First-principles data

According to rev-vdW-DF2, W substituting for Cr in CrFeIr2 (Pmm2) (1 in 8) (remark: doubtful: it includes the strain energy of another functional's geometry) has a substitution energy of 1.7 eV. According to HISS, the (001) surface of Pd4Al (P213) (9.9 Å film) has a density of states N(E) averaged over approximately E<sub>F</sub> ± 0.2 eV of 0.236 states/eV per atom. According to DFT-r2SCAN, Y3NbO7 (C2221) has a volume of 13 Å^3/atom. According to DFT-PBEsol, the (11-20) surface of Ta3AsP2 (P-6m2) (8.3 Å film) has a surface energy γ of 2.7 J m-2. According to DFT-r2SCAN, a neutral La vacancy defect in C3 Cr2 La2 (#12) (28-atom cell) has an average displacement of first-nearest-neighbor atoms away from the defect site of -0.015 angstrom and a greatest distance moved by any host atom of 0.473 angstrom. At the DFT-PBEsol level, a F6 Rh1 Zn1(10-10) slab (#148) (5.8 Å film) shows a density of states N(E) averaged over approximately E<sub>F</sub> ± 0.2 eV of 0.627 states/eV per atom, a spin polarisation near the Fermi level of -97.52 % and a maximum local spin moment of 0.555 μB. At the DFT (LDA) level, a neutral Ca vacancy in Ca2CuN2 (I4/mmm) (25-atom cell, from the pure elements) (remark: doubtful: it includes the strain energy of another functional's geometry) shows an energy of formation of 6.1 eV. According to vdW-DF-cx, the (101) surface of Ba5Sr4Mg (P4/mmm) (12.9 Å film) has a calculated electronic band gap of 0.0 eV. According to DFT-HSE06, Ga5 N2 Sb3 (#8) has a calculated electronic band gap of 0.0 eV. According to BEEF-vdW, a neutral Sn vacancy defect in Ag3 Sn1 (#139) (32-atom cell) has a density of states N(E) averaged over approximately E<sub>F</sub> ± 0.4 eV of 0.277 states/eV per atom. According to PBEsol0, Al1 Na1 O6 Ta1 Ti1 (#146) has a calculated electronic band gap of 2.9 eV. According to r2SCAN+rVV10, a Cu-on-Ir substitution in Ir3 Ru1 (#221) (1 in 24) has a density of states N(E) averaged over approximately E<sub>F</sub> ± 0.4 eV of 0.848 states/eV per atom.